First-principles data

α-bismuth telluride | r2SCAN+D4 | exfoliation energy: 15.6 meV/Å²
TiScSe4 (space group #10) | optB86b-vdW | exfoliation energy: 29.6 meV/Å²